PBE run on Cu3LiO3 (#123) finished: magnetic moment = 0.00 μB/atom
r2SCAN+rVV10 run on PbRbF3 (#33) finished: magnetic moment = 0.00 μB/atom